Calculated properties

formula & case & method & remark & result \\
\hline
surface reaction Mo(CH2CHCHCH2)3_ads → Mo(CH2CHCHCH2)2(CH2CHCHCH)_ads + H_ads on single-crystal Mo(110) & - & rev-vdW-DF2 & the barrier may be far too high, as the path may not begin at the reactant's lowest pose & C–H distance in the transition state, breaking bond 1.57 Å; imaginary frequency of the transition state (magnitude, rigid slab) 990 1/cm; Bader charge on the adsorbate in the transition state (net) -2.10 e; change in forward activation energy on including zero-point energy 0.02 eV \\
CCH2CH2C* + O* → CCH2CHC* + OH* on Ru(0001) & - & rev-vdW-DF2 & - & C–H distance in the transition state, breaking bond 1.42 Å; hydrogen-oxygen distance in the activated complex (bond being formed) 1.33 Å; imaginary frequency of the transition state (magnitude, rigid slab) 1551 1/cm; Bader charge on the adsorbate in the transition state (net) -1.52 e; change in forward activation energy on including zero-point energy -0.15 eV \\
the reaction Rh(acac)(cod)* + O* → Rh(CH3C(O)CHC(CH2)O)(cod)* + OH* on Rh(211) & acac: acetylacetonate, cod: 1,5-cyclooctadiene & rev-vdW-DF2 & - & C–H distance in the transition state, breaking bond 1.41 Å; hydrogen-oxygen distance in the activated complex (bond being formed) 1.26 Å; imaginary frequency of the transition state (magnitude, rigid slab) 1578 1/cm; Bader charge on the adsorbate in the transition state (net) -0.87 e; change in forward activation energy on including zero-point energy -0.14 eV \\
surface reaction cyclo[CH2CH2CH2CHCH]* → cyclo[CH2CH2CHCHCH]* + H* on a C54-TiSi2(111) surface terminated by Si & - & rev-vdW-DF2 & - & C–H distance in the transition state, breaking bond 1.58 Å; imaginary frequency of the transition state (magnitude, rigid slab) 681 1/cm; Bader charge on the adsorbate in the transition state (net) -0.99 e; change in forward activation energy on including zero-point energy -0.17 eV \\